First-principles data

- intermetallic Zr₂TiGa (space group No. 123): r²SCAN resistivity times mean free path along worst axis 30.4 ×10⁻¹⁶ Ω m²
- CuMgP₂O₇ (space group No. 2): r²SCAN magnetic moment 0.00 μB/atom